Calculated properties

Crystal	Space group	System	Functional	Computed electronic band gap [eV]
BiSc2InN4	P4/mmm	+1% biaxial strain in the (001) plane	LDA	0.00
MnVNP	Cc	-1.6% biaxial strain in the (001) plane	LDA	0.00